With r²SCAN, we obtain for Al3Ni2 [P-3m1] (D513 structure) a Bader charge of Al (on the site beside 5 Ni and 6 Al) of 1.73 e, a Bader charge of Ni (on the site beside 8 Al and 3 Ni) of -2.65 e and a Bader charge of Al (on the site beside 6 Ni and 6 Al) of 1.84 e. With r²SCAN-D4//ωB97X-D3(BJ), we obtain for gaseous Sn(OMe)2 (name: dimethoxotin) (remark: not checked against measurements) a vertical ionization energy of 9.00 eV, an adiabatic ionization energy (the cation is rearranged) of 8.27 eV, a vertical electron affinity of 0.44 eV, an adiabatic electron affinity of 0.77 eV and an anion vertical detachment energy of 1.14 eV. Calculations on Cu_ad on free-standing ML InSe with rev-vdW-DF2 yield a most stable charge with Fermi level in mid gap of 1 e. Calculations on the etch step (*N)2Si(OH)2 + H2O(g) → (*N)Si(OH)3 + *NH (H2O breaking the Si-N back bond; once the site has reacted with 1 H2O; the site also has a dative bond to *NH2) on β-Si3N4(0001) terminated with 6.0 NH2/nm² and 6.0 NH/nm² (A = 1.50 nm² per surface cell) with ωB97M-V//r²SCAN+rVV10 with a CCSD(T) cluster correction (remark: r2SCAN+rVV10 missed its lab check on barriers; a higher saddle may lie on the way; a lower path may exist) yield an activation barrier (from the adsorbed state) of 1.31 eV and a transition-state energy (relative to the separated reactants) of 0.76 eV.